DFT results

Compound & Space group & Case & Functional & Workfunction [eV] \\
\hline
tetragonal CaAg$_{2}$Si$_{2}$ & I4/mmm & (110) surface plane & r2SCAN & 3.94 \\
tetragonal Mg$_{3}$TaIr$_{4}$ & P4/mmm & (112) surface plane & r2SCAN & 4.52 \\
Mo3Co2N & P4132 & (210) surface & r2SCAN & 4.03 \\
A15 Mo$_{3}$Pt & - & (310) surface plane & r2SCAN & 4.44 \\